Calculated properties

formula, symmetry, system, functional, on-site force constant of P (softest direction) [eV/Å²], on-site force constant of P (intermediate direction) [eV/Å²], on-site force constant of P (stiffest direction) [eV/Å²]
zinc blende GaAs, "F4̄3m, cubic", "Pᵢ defect, charge -1", r2SCAN, 6.0, 12.2, 18.2